DFT results

According to PET-MAD-S 1.6 (machine-learned potential), TiMoAlN (space group P-6m2) has a shear modulus (Hill average) of 94.76 GPa, a Young's modulus (Hill average) of 239.8 GPa, an elastic constant C11 of 266.4 GPa, an elastic constant C12 of 94.41 GPa, an elastic constant C13 of 125.0 GPa and an elastic constant C33 of 325.9 GPa.

At the hybrid DFT (HSE06) level, YNi3ZnAl intermetallic (space group P2/m) shows a theoretical band gap of 0.00 eV.

According to DFT (r2SCAN), the titanium platinum phosphide TiPt5P (space group P4/mmm) (applied [110]–[001] shear of +2.25%) has a density of states within about 0.2 eV of the Fermi level of 0.567 states/eV per atom, an energy relative to the unstrained cell of 1.389 meV/atom and a shear stress of 1.302 GPa.

According to HSE12s+SOC, AuAl intermetallic (space group P213) has a volume of 16.4 Å³ per atom.

According to SevenNet-l3i5 (machine-learned potential), the lanthanum aluminum fluoride LaAlF6 (space group R-3) has a lowest optical phonon at the zone centre (negative if imaginary) of 59.16 cm⁻¹.

According to PET-OMat-S (machine-learned potential), RbZnBi intermetallic (space group P-6m2) (remark: without LO-TO splitting) has a top optical phonon of 152 cm⁻¹.

According to DFT (r2SCAN), the zinc nitride ZnN2 (space group P6/mmm) has an energy of formation of 0.26 eV per atom.

At the optB88-vdW level, HfSn2S3Se3 (space group P3m1) shows a mean electron mass of 0.44 electron masses.

At the rMS-RPBEl level, Sc4TiVPd6 intermetallic (space group C2/m) shows a density of states within about 0.4 eV of the Fermi level of 0.743 states/eV per atom, a spin polarisation near the Fermi level of 5.40 % and a largest spin moment on one atom of 2.438 μB.

According to rMS-RPBEl, Cd3Hg2STe4 (space group Imm2) (remark: doubtful: it includes the strain energy of another functional's geometry) has an energy of formation of -0.36 eV per atom.

According to hybrid DFT (HSE06), Pt3Ag intermetallic (space group P4/mmm) has an energy of formation of 0.01 eV per atom.

At the DFT (r2SCAN) level, HfCuNi (space group I4mm) shows an energy of formation of -0.33 eV per atom.

According to DFT (r2SCAN), Ga3AsSb2 (space group P-4m2) has a lowest optical phonon at the zone centre (negative if imaginary) of 44.80 cm⁻¹, a mean lattice thermal conductivity at 300 K of 20.82 W/(m K), a lattice thermal conductivity across the c axis at 300 K of 23.08 W/(m K), a lattice thermal conductivity along the c axis at 300 K of 16.32 W/(m K) and a mean lattice thermal conductivity at 300 K with a single isotope of each element of 21.23 W/(m K).

According to optB88-vdW, SrAu2GaSn intermetallic (space group Imm2) has a theoretical band gap of 0.00 eV.

At the PET-OMAD-S (machine-learned potential) level, Cd5SSe3Te (space group R3m) (at 4 GPa) shows a volume of 26.7 Å³ per atom.

At the DD-RSH-CAM level, the sodium mercury bismuth fluoride NaHgBiF6 (space group P3) shows a theoretical smallest direct gap of 7.555 eV.